PBEsol+DMFT at 600 K, paramagnetic predicts that CdI2-type VI2 (space group P-3m1) (double counting: following, kelvin: 600) has a DMFT-calculated electronic gap of the paramagnet of 2.3 eV, a maximum persistent local magnetic moment along one axis in the paramagnetic state (DMFT) of 3.0 Bohr magnetons and a largest instantaneous local magnetic moment along one axis from DMFT of 3.13 Bohr magnetons.
PBEsol+DMFT at 600 K with a fixed double counting, paramagnetic predicts that LaCo$_3$Ni$_2$ intermetallic (space group No. 191) (double counting: fixed, kelvin: 600) has a DMFT-calculated electronic gap of the paramagnet of 0.0 eV, a DMFT mass renormalization of 2.2, a DMFT electronic specific heat coefficient per formula unit of 95.7 mJ/(mol K²), a maximum persistent local magnetic moment along one axis in the paramagnetic state (DMFT) of 0.8 Bohr magnetons and a largest instantaneous local magnetic moment along one axis from DMFT of 1.61 Bohr magnetons.
PBEsol+DMFT at 600 K, paramagnetic predicts that BaLaMnO4 (space group I4mm) (double counting: following, kelvin: 600) has a DMFT-calculated electronic gap of the paramagnet of 0.6 eV, a maximum persistent local magnetic moment along one axis in the paramagnetic state (DMFT) of 3.9 Bohr magnetons and a largest instantaneous local magnetic moment along one axis from DMFT of 3.95 Bohr magnetons.
PBEsol+DMFT at 600 K, paramagnetic predicts that NaMnF4 (space group C2/m) (double counting: following, kelvin: 600) has a DMFT-calculated electronic gap of the paramagnet of 3.2 eV, a maximum persistent local magnetic moment along one axis in the paramagnetic state (DMFT) of 3.9 Bohr magnetons and a largest instantaneous local magnetic moment along one axis from DMFT of 3.98 Bohr magnetons.
PBEsol+DMFT at 1200 K, paramagnetic gives lanthanum iron nitride (LaFeN$_2$) (space group No. 152) (double counting: following, kelvin: 1200) a DMFT-calculated electronic gap of the paramagnet of 0.3 eV, a maximum persistent local magnetic moment along one axis in the paramagnetic state (DMFT) of 4.0 Bohr magnetons and a largest instantaneous local magnetic moment along one axis from DMFT of 4.08 Bohr magnetons.
PBEsol+DMFT at 600 K, paramagnetic predicts that ZnFeO3 (space group R3) (double counting: following, kelvin: 600) has a DMFT-calculated electronic gap of the paramagnet of 0.9 eV, a maximum persistent local magnetic moment along one axis in the paramagnetic state (DMFT) of 4.5 Bohr magnetons and a largest instantaneous local magnetic moment along one axis from DMFT of 4.53 Bohr magnetons.
PBEsol+DMFT at 600 K, paramagnetic gives strontium cobalt nitride (Sr$_2$CoN$_2$) (space group No. 139) (double counting: following, kelvin: 600) a DMFT-calculated electronic gap of the paramagnet of 1.8 eV, a maximum persistent local magnetic moment along one axis in the paramagnetic state (DMFT) of 2.7 Bohr magnetons and a largest instantaneous local magnetic moment along one axis from DMFT of 2.83 Bohr magnetons.
PBEsol+DMFT at 600 K with U = 9.2 eV and a fixed double counting, paramagnetic predicts that nickel zirconium sulfide (NiZr$_4$S$_8$) (space group No. 156) (u: 9.2, double counting: fixed, kelvin: 600) has a DMFT-calculated electronic gap of the paramagnet of 0.0 eV, a DMFT mass renormalization of 3.1, a DMFT electronic specific heat coefficient per formula unit of 5.9 mJ/(mol K²), a maximum persistent local magnetic moment along one axis in the paramagnetic state (DMFT) of 0.7 Bohr magnetons and a largest instantaneous local magnetic moment along one axis from DMFT of 1.05 Bohr magnetons.